r2SCAN+U predicts that SrFeP2O7 (P21/c) has a volume of 13 Å³/atom.

r2SCAN meta-GGA gives SrIn12O19 (P63/mmc) a volume of 14 Å³/atom.